When an α-In2Se3 homobilayer in the AcBbA BcCaB configuration with both tetrahedrally coordinated sides at the interface (registry given bottom first, anions in caps, symmetric dual-gate FET doping, electronic T = 300 K, frozen ions) is calculated with r2SCAN+rVV10 (remark: not checked against measurements), the share of the carriers on layer 1 from the bottom with 3×10¹³ holes per cm² is 0.50, the share of the carriers on layer 2 from the bottom with 3×10¹³ holes per cm² is 0.50, the share of the carriers on layer 1 from the bottom with 1×10¹³ holes per cm² is 0.50, the share of the carriers on layer 2 from the bottom with 1×10¹³ holes per cm² is 0.50, the share of the carriers on layer 1 from the bottom with 0.3×10¹³ holes per cm² is 0.49 and the share of the carriers on layer 2 from the bottom with 0.3×10¹³ holes per cm² is 0.51.
When a two-layer H-MoTe2 slab with parallel orientation and AbA-BcB stacking order (registry given bottom first, anions in caps, symmetric dual-gate FET doping, electronic T = 300 K, frozen ions) is calculated with rev-vdW-DF2 with spin-orbit coupling (remark: not checked against measurements), the share of the carriers on layer 1 from the bottom with 3×10¹³ holes per cm² is 0.39, the share of the carriers on layer 2 from the bottom with 3×10¹³ holes per cm² is 0.61, the share of the carriers on layer 1 from the bottom with 1×10¹³ holes per cm² is 0.27, the share of the carriers on layer 2 from the bottom with 1×10¹³ holes per cm² is 0.73, the share of the carriers on layer 1 from the bottom with 0.3×10¹³ holes per cm² is 0.17 and the share of the carriers on layer 2 from the bottom with 0.3×10¹³ holes per cm² is 0.83.
We ran rev-vdW-DF2 with spin-orbit coupling on 3-layer MoS2 with AbA CaC AbA stacking (registry given bottom first, anions in caps, symmetric dual-gate FET doping, electronic T = 300 K, frozen ions) (remark: not checked against measurements) and found that its share of the carriers on layer 1 from the bottom with 3×10¹³ holes per cm² is 0.25, its share of the carriers on layer 2 from the bottom with 3×10¹³ holes per cm² is 0.50, its share of the carriers on layer 3 from the bottom with 3×10¹³ holes per cm² is 0.25, its share of the carriers on layer 1 from the bottom with 1×10¹³ holes per cm² is 0.23, its share of the carriers on layer 2 from the bottom with 1×10¹³ holes per cm² is 0.54 and its share of the carriers on layer 3 from the bottom with 1×10¹³ holes per cm² is 0.23.
We ran rev-vdW-DF2 with spin-orbit coupling on 2L MoSe2 (3R, AbA/BcB) (registry given bottom first, anions in caps, symmetric dual-gate FET doping, electronic T = 300 K, frozen ions) (remark: not checked against measurements) and found that its share of the carriers on layer 1 from the bottom with 3×10¹³ holes per cm² is 0.46, its share of the carriers on layer 2 from the bottom with 3×10¹³ holes per cm² is 0.54, its share of the carriers on layer 1 from the bottom with 1×10¹³ holes per cm² is 0.46, its share of the carriers on layer 2 from the bottom with 1×10¹³ holes per cm² is 0.54, its share of the carriers on layer 1 from the bottom with 0.3×10¹³ holes per cm² is 0.46 and its share of the carriers on layer 2 from the bottom with 0.3×10¹³ holes per cm² is 0.54.
We ran r2SCAN+rVV10 on antiparallel bilayer HfS2 with AbC AcB stacking (registry given bottom first, anions in caps, symmetric dual-gate FET doping, electronic T = 300 K, frozen ions) (remark: not checked against measurements) and found that its share of the carriers on layer 1 from the bottom with 3×10¹³ holes per cm² is 0.53, its share of the carriers on layer 2 from the bottom with 3×10¹³ holes per cm² is 0.47, its share of the carriers on layer 1 from the bottom with 1×10¹³ holes per cm² is 0.56, its share of the carriers on layer 2 from the bottom with 1×10¹³ holes per cm² is 0.44, its share of the carriers on layer 1 from the bottom with 0.3×10¹³ holes per cm² is 0.61 and its share of the carriers on layer 2 from the bottom with 0.3×10¹³ holes per cm² is 0.39.
We ran LDA on 1L-MoSe2 on 1L-WSe2 (R-type, AbA BcB) (planes listed from the bottom, A/B/C for anions, layers strained to share one in-plane unit cell, doped via symmetric top and back gates, Fermi-Dirac smearing of 300 K, atomic coordinates frozen) (remark: not checked against measurements) and found that its share of the carriers on layer 1 from the bottom with 3×10¹³ holes per cm² is 0.51, its share of the carriers on layer 2 from the bottom with 3×10¹³ holes per cm² is 0.49, its share of the carriers on layer 1 from the bottom with 1×10¹³ holes per cm² is 0.51, its share of the carriers on layer 2 from the bottom with 1×10¹³ holes per cm² is 0.49, its share of the carriers on layer 1 from the bottom with 0.3×10¹³ holes per cm² is 0.51 and its share of the carriers on layer 2 from the bottom with 0.3×10¹³ holes per cm² is 0.49.
When the AbbA BccB stacking configuration of a parallel InSe bilayer (registry given bottom first, anions in caps, symmetric dual-gate FET doping, electronic T = 300 K, frozen ions) is calculated with rev-vdW-DF2 (remark: not checked against measurements), the share of the carriers on layer 1 from the bottom with 3×10¹³ holes per cm² is 0.50, the share of the carriers on layer 2 from the bottom with 3×10¹³ holes per cm² is 0.50, the share of the carriers on layer 1 from the bottom with 1×10¹³ holes per cm² is 0.50, the share of the carriers on layer 2 from the bottom with 1×10¹³ holes per cm² is 0.50, the share of the carriers on layer 1 from the bottom with 0.3×10¹³ holes per cm² is 0.50 and the share of the carriers on layer 2 from the bottom with 0.3×10¹³ holes per cm² is 0.50.